Computed values

| formula | symmetry | functional | remark | result |
|---|---|---|---|---|
| ordered KCdWTe$_2$Br$_{1.5}$Cl$_{1.5}$ | P-3, no. 147 | r²SCAN+rVV10 | - | volume 28.5 Å³/atom |
| CoNb$_4$Si | P4/mcc, no. 124 | r2SCAN | - | formation energy -0.35 eV/atom |
| OsRuNbEr | F-43m, no. 216 | r2SCAN | 4f moments left out | net magnetic moment 0.00 μB/atom |
| MnPdCu6 | Fm-3m | r2SCAN | - | volume 12.4 Å³/atom |